Computed values

When ClF3 adsorbed on Ir(111), with a quarter layer of O in fcc hollows (2×2) (coverage 0.98 per nm², intact) is calculated with r²SCAN+rVV10 (remark: partly dissociated, with a bond stretched by over 18%; at best metastable, as a reacted form is lower in r2SCAN+rVV10), the shortest bond from adsorbate F to surface Ir is 2.06 Å and the largest change in Cl-F bond length on adsorption is 0.427 Å.